compound  case  functional  remark  quadrupole coupling C_Q of ¹⁷O [MHz]
amorphous indium zinc oxide with an atomic In:Zn ratio of 2:1  O atom (bonded to 2 In and 1 Zn; to 3 In and 1 Zn without the defect; 3.73 Å from the defect) at interstitial H (charge +1; as a hydroxyl; nearest metals Zn at 2.5 Å, In at 2.6 Å, In at 2.6 Å, Zn at 2.7 Å and In at 2.8 Å)  HSE06 on r²SCAN geometries  such values missed their lab check; a learned potential made the glass  4.02
amorphous indium gallium oxide with an atomic In:Ga ratio of 1:1  O atom (bonded to 2 In and 1 Ga at 1.86 to 2.06 Å), defect-free, quenched sample 7  r²SCAN with semicore states  such values missed their lab check; a learned potential made the glass  5.41